{"formula": "InGaZnO4 in the amorphous phase", "case": "O atom (bonded to 1 In and 3 Zn; 3.35 Å from the defect) at interstitial H (charge +1; as a hydroxyl; nearest metals Zn at 2.3 Å, Zn at 2.4 Å, Zn at 2.5 Å, In at 2.5 Å and In at 2.7 Å)", "xc": "HSE06 on r2SCAN geometries", "remark": "such values missed their lab check; a learned potential made the glass", "¹⁷O C_Q [MHz]": -2.69}
{"formula": "α-cristobalite SiO2(101) with 4.9 Q³ silanols/nm²", "case": "O atom (in CH4AlO; bonded to H and Al; accepting an H bond from O) of the adsorbed product of the step O-AlMe2* + H2O → O-AlMe(OH)* + CH4 (earlier: AlMe3 monomer binds at O-H and loses Me as CH4), adsorbed at an areal density of 0.61/nm²", "xc": "HSE06 ΔSCF on r2SCAN+rVV10 geometries", "remark": "not checked against measurements; the product may have lower forms", "O 1s XPS peak shift in binding energy, referenced to O with 2 bonded H neighbours in H2O vapour [eV]": -2.24}